First-principles data

Ge4SeS3 (space group P-1), Mo on Ge's site, an ordered alloy, on the 2i site with 3 S neighbours at a mean 2.44 Å, with the pure elements as reservoirs; r²SCAN+rVV10 with HSE06 band edges (remark: not checked against measurements); midgap formation energy: 0.85 eV; most stable charge state with the Fermi level at midgap: 0.00 e
ordered In₀.₅Al₀.₅P (space group P-4m2), oxygen-on-phosphorus substitution (OP), atoms exchanged with reservoirs of the pure elements; rev-vdW-DF2 with HSE06 band edges (remark: not checked against measurements); midgap formation energy: -1.97 eV; most stable charge state with the Fermi level at midgap: -1 e
ordered AlSb₀.₇₅As₀.₂₅ (space group P-43m), iron-on-aluminum substitution (FeAl), chemically ordered alloy, elemental reservoirs (Δμi = 0 for all species); DFT-HSE06 (remark: a hybrid suits this metal reservoir poorly; not checked against measurements); midgap formation energy: 1.13 eV; most stable charge state with the Fermi level at midgap: -1 e; defect formation energy at the valence band maximum (q = 0): 1.47 eV; defect formation energy at the valence band maximum (q = -1): 1.84 eV
zircon-type HfSiO₄, tantalum-on-silicon substitution (TaSi), atoms exchanged with reservoirs of the pure elements; r²SCAN with HSE06 band edges (remark: not converged with the cell's size; not checked against measurements); midgap formation energy: 2.08 eV; most stable charge state with the Fermi level at midgap: 1 e
ordered Mg₀.₅Zn₀.₅Se (space group P-4m2), silicon-on-magnesium substitution (SiMg), chemically ordered alloy, elemental reservoirs (Δμi = 0 for all species); rev-vdW-DF2 with HSE06 band edges (remark: not checked against measurements); midgap formation energy: 2.84 eV; most stable charge state with the Fermi level at midgap: 2 e
cubic La₂O₃ (space group Ia-3), tantalum-on-lanthanum substitution (TaLa), 24d Wyckoff site, 6-fold oxygen coordination, average distance 2.45 Å, chemical potentials equal to those of the pure elements; DFT-HSE06 (remark: a lower state may be missing; a hybrid suits this metal reservoir poorly; not checked against measurements); midgap formation energy: 0.40 eV; most stable charge state with the Fermi level at midgap: 2 e; defect formation energy at the valence band maximum (q = +2): -4.54 eV
MgZn3Se4 (space group P-43m), interstitial Cr, an ordered alloy, with the pure elements as reservoirs; rev-vdW-DF2 with HSE06 band edges (remark: a lower state may be missing; not checked against measurements); midgap formation energy: 2.04 eV; most stable charge state with the Fermi level at midgap: 1 e
ordered Hf₀.₅Zr₀.₅O₂ (space group P2₁), manganese-on-zirconium substitution (MnZr), chemically ordered alloy, elemental reservoirs (Δμi = 0 for all species); DFT-HSE06 (remark: a hybrid suits this metal reservoir poorly; not checked against measurements); midgap formation energy: 5.36 eV; most stable charge state with the Fermi level at midgap: -2 e; defect formation energy at the valence band maximum (q = +2): 5.48 eV; defect formation energy at the valence band maximum (q = +1): 5.74 eV; defect formation energy at the valence band maximum (q = 0): 6.61 eV; defect formation energy at the valence band maximum (q = -1): 8.40 eV
ordered In₀.₂₅Al₀.₇₅P (space group P-43m), barium-on-indium substitution (BaIn), chemically ordered alloy, elemental reservoirs (Δμi = 0 for all species); rev-vdW-DF2 with HSE06 band edges (remark: not converged with the cell's size; not checked against measurements); midgap formation energy: 1.52 eV; most stable charge state with the Fermi level at midgap: -1 e
wurtzite CdS, rhodium-on-cadmium substitution (RhCd), atoms exchanged with reservoirs of the pure elements; r²SCAN+rVV10 with HSE06 band edges (remark: not checked against measurements); midgap formation energy: 2.36 eV; most stable charge state with the Fermi level at midgap: 0.00 e
alpha-As2Te3 (space group C2/m), interstitial Co, with the pure elements as reservoirs; DFT-HSE06 (remark: a lower state may be missing; a hybrid suits this metal reservoir poorly; not checked against measurements); midgap formation energy: 0.10 eV; most stable charge state with the Fermi level at midgap: 2 e; defect formation energy at the valence band maximum (q = +2): -0.63 eV; defect formation energy at the valence band maximum (q = -1): 0.79 eV
ordered Mg₀.₇₅Cd₀.₂₅Te (space group P-43m), iron-on-cadmium substitution (FeCd), chemically ordered alloy, elemental reservoirs (Δμi = 0 for all species); DFT-HSE06 (remark: a hybrid suits this metal reservoir poorly; not checked against measurements); midgap formation energy: 0.46 eV; most stable charge state with the Fermi level at midgap: 0.00 e; defect formation energy at the valence band maximum (q = +1): 0.25 eV; defect formation energy at the valence band maximum (q = 0): 0.46 eV; defect formation energy at the valence band maximum (q = -1): 3.05 eV
BiSbTe₃ (space group P2/m), phosphorus-on-tellurium substitution (PTe), ordered alloy, 2n, first shell of 1 Sb plus 2 Bi averaging 3.04 Å, elemental-reservoir limit with zero chemical potential offsets; r²SCAN+rVV10 with HSE06 band edges (remark: an unsure finite-size correction; not checked against measurements); midgap formation energy: 0.89 eV; most stable charge state with the Fermi level at midgap: -1 e
ordered Ga₀.₂₅Al₀.₇₅P (space group P-43m), indium-on-aluminum substitution (InAl), chemically ordered alloy, elemental reservoirs (Δμi = 0 for all species); rev-vdW-DF2 with HSE06 band edges (remark: not checked against measurements); midgap formation energy: 1.09 eV; most stable charge state with the Fermi level at midgap: 0.00 e
ordered Ga₀.₅Al₀.₅Sb (space group P-4m2), magnesium-on-gallium substitution (MgGa), chemically ordered alloy, elemental reservoirs (Δμi = 0 for all species); DFT-HSE06 (remark: not checked against measurements); midgap formation energy: 0.06 eV; most stable charge state with the Fermi level at midgap: -1 e; defect formation energy at the valence band maximum (q = -1): 0.60 eV
Aurivillius-phase SrBi₂Ta₂O₉ (space group Cmc2₁), boron-on-oxygen substitution (BO), Wyckoff 8b, 1 × Ta at ⟨d⟩ = 1.89 Å, all Δμ = 0 relative to the elements; r²SCAN with HSE06 band edges (remark: an unsure finite-size correction; a lower state may be missing; not checked against measurements); midgap formation energy: -2.24 eV; most stable charge state with the Fermi level at midgap: 5 e
sphalerite-type CdTe, interstitial hydrogen (Hᵢ), atoms exchanged with reservoirs of the pure elements; DFT-HSE06 (remark: not checked against measurements); midgap formation energy: 1.11 eV; most stable charge state with the Fermi level at midgap: 1 e; defect formation energy at the valence band maximum (q = +1): 0.32 eV; defect formation energy at the valence band maximum (q = -1): 2.91 eV
α-AlF₃ (space group R-3c), lead-on-aluminum substitution (PbAl), atoms exchanged with reservoirs of the pure elements; r²SCAN with HSE06 band edges (remark: not converged with the cell's size; not checked against measurements); midgap formation energy: 8.60 eV; most stable charge state with the Fermi level at midgap: -1 e
alpha-Bi₂Te₃, interstitial palladium (Pdᵢ), atoms exchanged with reservoirs of the pure elements; DFT-HSE06 (remark: a lower state may be missing; a hybrid suits this metal reservoir poorly; not checked against measurements); midgap formation energy: -0.15 eV; most stable charge state with the Fermi level at midgap: 0.00 e; defect formation energy at the valence band maximum (q = 0): -0.15 eV
Ga7AlAs8 (space group F-43m), Re on Al's site, an ordered alloy, with the pure elements as reservoirs; DFT-HSE06 (remark: a hybrid suits this metal reservoir poorly; not checked against measurements); midgap formation energy: 3.51 eV; most stable charge state with the Fermi level at midgap: 0.00 e; defect formation energy at the valence band maximum (q = +1): 3.21 eV; defect formation energy at the valence band maximum (q = 0): 3.51 eV
Y₃Al₅O₁₂ garnet, bismuth-on-yttrium substitution (BiY), atoms exchanged with reservoirs of the pure elements; r²SCAN with HSE06 band edges (remark: not checked against measurements); midgap formation energy: 7.15 eV; most stable charge state with the Fermi level at midgap: 0.00 e
luzonite Ga₀.₇₅Al₀.₂₅As (space group P-43m), gold-on-aluminum substitution (AuAl), chemically ordered alloy, elemental reservoirs (Δμi = 0 for all species); DFT-HSE06 (remark: not checked against measurements); midgap formation energy: 2.62 eV; most stable charge state with the Fermi level at midgap: -2 e; defect formation energy at the valence band maximum (q = -1): 3.47 eV; defect formation energy at the valence band maximum (q = -2): 4.29 eV
stibnite Sb₂S₃ (space group Pnma), interstitial platinum (Ptᵢ), atoms exchanged with reservoirs of the pure elements; r²SCAN+rVV10 with HSE06 band edges (remark: a lower state may be missing; not checked against measurements); midgap formation energy: 0.54 eV; most stable charge state with the Fermi level at midgap: 0.00 e
C-type Dy2O3, Fe incorporated on the Dy sublattice, 8a site, 6-fold coordinated by O, average neighbour distance 2.28 Å, with elemental reservoirs; rev-vdW-DF2 with HSE06 band edges (remark: the guest's 4f shell is frozen; not checked against measurements); midgap formation energy: 6.65 eV; most stable charge state with the Fermi level at midgap: 0.00 e
WO₃ (space group P2₁/c), interstitial argon (Arᵢ), atoms exchanged with reservoirs of the pure elements; r²SCAN with HSE06 band edges (remark: a lower state may be missing; not checked against measurements); midgap formation energy: 2.50 eV; most stable charge state with the Fermi level at midgap: 0.00 e
2H-MoSe₂, copper-on-molybdenum substitution (CuMo), atoms exchanged with reservoirs of the pure elements; r²SCAN+rVV10 with HSE06 band edges (remark: not checked against measurements); midgap formation energy: 4.83 eV; most stable charge state with the Fermi level at midgap: -1 e
ordered AlSb₀.₁₂₅As₀.₈₇₅ (space group F-43m), niobium-on-aluminum substitution (NbAl), ordered alloy, 16e site, 4 As neighbours at a mean 2.48 Å, pure elements as reservoirs; rev-vdW-DF2 with HSE06 band edges (remark: not checked against measurements); midgap formation energy: 2.50 eV; most stable charge state with the Fermi level at midgap: 0.00 e
bixbyite In₂O₃ (space group Ia-3), calcium-on-indium substitution (CaIn), 24d Wyckoff site, 6-fold oxygen coordination, average distance 2.19 Å, chemical potentials equal to those of the pure elements; DFT-HSE06 (remark: not checked against measurements); midgap formation energy: -0.98 eV; most stable charge state with the Fermi level at midgap: -1 e; defect formation energy at the valence band maximum (q = +1): -1.66 eV; defect formation energy at the valence band maximum (q = -1): 0.32 eV
Al₇BN₈ (space group Cm), interstitial potassium (Kᵢ), chemically ordered alloy, elemental reservoirs (Δμi = 0 for all species); rev-vdW-DF2 with HSE06 band edges (remark: a lower state may be missing; not checked against measurements); midgap formation energy: 5.55 eV; most stable charge state with the Fermi level at midgap: 1 e
Bi₃SbTe₆ (space group R-3m), sulfur-on-tellurium substitution (STe), at the 6c position of the ordered alloy, a site surrounded by 3 Bi at 3.07 Å on average, with chemical potentials set to their elemental values; rev-vdW-DF2 with HSE06 band edges (remark: not checked against measurements); midgap formation energy: -0.06 eV; most stable charge state with the Fermi level at midgap: 0.00 e
PbZrO3 (space group Pbam), Na on Pb's site, on the 4h site with 8 O neighbours at a mean 2.73 Å, with the pure elements as reservoirs; r²SCAN with HSE06 band edges (remark: not checked against measurements); midgap formation energy: -1.20 eV; most stable charge state with the Fermi level at midgap: -1 e
rhombohedral Sb₂Te₃ (space group R-3m), interstitial potassium (Kᵢ), atoms exchanged with reservoirs of the pure elements; DFT-HSE06 (remark: an unsure finite-size correction; a lower state may be missing; not checked against measurements); midgap formation energy: -0.24 eV; most stable charge state with the Fermi level at midgap: 1 e; defect formation energy at the valence band maximum (q = +1): -0.48 eV